Calculated properties

HSE gives Fr6H2Br3F [Cm, #8] an average distance from F to its 6 nearest neighbors of 3.283 Å and an average distance from Br to its 6 nearest neighbors of 3.672 Å.